compound  symmetry  functional  result
Zr3AlC2 MAX phase  P63/mmc  DFT (PBEsol)  mean surface energy of the equilibrium morphology 2.08 J m-2; dominant facet family's share of the equilibrium crystal shape (ECS) area 45.7 %; Wulff shape flatness 1.02; elongation of the Wulff shape 1; Wadell sphericity of the Wulff polyhedron 0.92; energy of formation of a 5 nm nanocrystal -0.539 eV per atom
Ni2Cu  I4/mmm  DFT (r2SCAN)  magnetic moment per atom 0.00 Bohr magnetons per atom